YPtP (P-6m2), Hf substituting for Y, 1 in 12 by r2SCAN => unit-cell parameter a 4.094 Å, length of lattice vector c 3.879 Å, mean distance between the dopant and its 12 nearest neighbours 2.981 Å, volumetric strain based on volume per atom -1.351 %
BaLaNO (R3m), (11-20) surface, 9.4 Å film by PBEsol+D3 (remark: doubtful: it includes the strain energy of another functional's geometry) => E<sub>surf</sub> 1.17 J/m²
L12 TaRh<sub>3</sub>, Rh-site Cr, 1 out of 24 by HSE06 (remark: doubtful) => net μ<sub>spin</sub> per cell 2.151 μB
tetragonal BeCu<sub>2</sub>SnSe<sub>4</sub> (beryllium copper tin selenide) (I-4, No. 82), Sn-site Bi, 1 out of 4 by PBEsol => substitution energy 0.99 eV
La2Zr2O5Te2 (I4/mmm), (101) surface, 12.2 Å film by PBEsol => electron affinity χ 2.28 eV
Sr3Sn12P2Se13 (P1), close pair by LDA (remark: doubtful: it includes the strain energy of another functional's geometry) => pair interaction energy (negative = attractive) -0.080 eV
orthorhombic intermetallic Ca<sub>5</sub>Au<sub>2</sub>Sn (Fmmm, No. 69), Au-site Pt, 1 out of 8 by r2SCAN => DOS near E<sub>F</sub> (about ±0.4 eV) 0.580 states/eV per atom
rhombohedral InAlO<sub>3</sub> (indium aluminum oxide) (R3c, No. 161), (11-20) surface plane, film 10.3 angstroms in thickness by SevenNet-l3i5 (machine-learned potential) => E<sub>surf</sub> 1.19 J/m²